a rearranged form of amorphous SiO2 with free OH, after adsorbing 4.1 HCl per nm², 1.45 nm² cell by rev-vdW-DF2//r2SCAN+rVV10 (remark: a rebuilt layer, which a real surface needn't reach; one patch of a glass that a learned potential made) -> shift of the vacuum level from the unmodified surface, relative to the potential deep in the slab 0.56 eV
I-substituted H/4H-SiC(0001) (one H atop each outermost Si, 3.1 H per nm² replaced), 0.98 nm² cell by HSE06//r2SCAN+rVV10 (remark: on the hexagonally stacked one of this polytype's two terraces; r2SCAN+rVV10 missed its lab check on level shifts) -> shift of the vacuum level from the unmodified surface, relative to the potential deep in the slab 0.31 eV
GaAs(110) slab, initially bare, with Br surface coverage of 3.0 atoms per square nanometre, 1.35 nm² cell by RPBE//r2SCAN+rVV10 (remark: a rebuilt layer, which a real surface needn't reach; r2SCAN+rVV10 missed its lab check on level shifts) -> shift of the vacuum level from the unmodified surface, relative to the potential deep in the slab 0.76 eV
HF-modified AlN(0001) (2.0 HF adsorbed per nm², top Al initially 75% OH-capped and 25% H<sub>2</sub>O-capped), 1.00 nm² cell by rev-vdW-DF2//r2SCAN+rVV10 (remark: a rebuilt layer, which a real surface needn't reach; the polar slab has an unscreened field; the starting surface has a lower form) -> shift of the vacuum level from the unmodified surface, relative to the potential deep in the slab 0.86 eV
rearranged configuration of clean monoclinic ZrO<sub>2</sub>(001) after Br-for-O substitution (2.8 O nm⁻², 2 Br per O), 1.07 nm² cell by RPBE//r2SCAN+rVV10 (remark: a rebuilt layer, which a real surface needn't reach) -> shift of the vacuum level from the unmodified surface, relative to the potential deep in the slab 0.32 eV
rearranged form of bare β-Si<sub>3</sub>N<sub>4</sub>(0001), after replacing 2 N by 3 O at 4.0 places per nm², 1.50 nm² cell by rev-vdW-DF2//r2SCAN+rVV10 (remark: a rebuilt layer, which a real surface needn't reach) -> shift of the vacuum level from the unmodified surface, relative to the potential deep in the slab 0.50 eV
initially bare InP(110), after adsorbing 1.4 N per nm², 1.47 nm² cell by RPBE//r2SCAN+rVV10 (remark: a rebuilt layer, which a real surface needn't reach; r2SCAN+rVV10 missed its lab check on level shifts; this coverage is unstable against its neighbours, or a lower structure was missed) -> shift of the vacuum level from the unmodified surface, relative to the potential deep in the slab 0.29 eV
Br-for-NH<sub>2</sub> exchanged GaN(10-10) at 6.1 per nm², with one NH<sub>2</sub> on each top Ga and one H on each top N before the exchange, 0.99 nm² cell by rev-vdW-DF2//r2SCAN+rVV10 -> shift of the vacuum level from the unmodified surface, relative to the potential deep in the slab 2.04 eV
WZ-ZnO(10-10) (clean surface + 4.5 H_ads per nm²), 1.34 nm² cell by RPBE//r2SCAN+rVV10 -> shift of the vacuum level from the unmodified surface, relative to the potential deep in the slab 0.35 eV
initially bare tetragonal SrTiO3(001), TiO2-ended, after replacing 2.5 O per nm² by S, 1.21 nm² cell by HSE06//r2SCAN+rVV10 (remark: a rebuilt layer, which a real surface needn't reach) -> shift of the vacuum level from the unmodified surface, relative to the potential deep in the slab -0.10 eV
α-MoO<sub>3</sub>(010) following HF adsorption on the bare surface to θ = 5.4 nm⁻², 1.29 nm² cell by HSE06//r2SCAN+rVV10 (remark: a rebuilt layer, which a real surface needn't reach; the slab may be too thin) -> shift of the vacuum level from the unmodified surface, relative to the potential deep in the slab -0.91 eV